palladium lead antimonide (Pd6PbSb) (Cm)
functional: r²SCAN
volume: 16.6 Å3/atom

barium strontium iridium oxide (BaSrIrO4) (Cmcm)
functional: WC
remark: doubtful: the cells may be in different spin or electronic states, so their differences needn't come from the stated change
electronic DOS in a window of about ±0.4 eV centered on the Fermi energy: 0.468 states/eV per atom